* corundum (Al2O3), Hf atom occupying an Al lattice site complexed with a missing Al atom (HfAl–VAl), charge +2, spin 2, about C1 symmetry, nucleus: Hf with 6 O at 1.93 to 2.22 Å, part of the defect, 4.4 Å from the atom with the most spin: DD-PBE0 on HSE06 geometries (remark: the ground state is unsure; the isotropic part lacks core polarization) Hf-177 isotropic HFCC -0.72 MHz, axial part (A∥ − A_iso)/2 of the ¹⁷⁷Hf hyperfine tensor 0.06 MHz